Simulation summary

## wolfram, (110)-oriented slab, with a thickness of about 9 Å
LDA results
density of states within about 0.2 eV of the Fermi energy: 0.720 states/eV per atom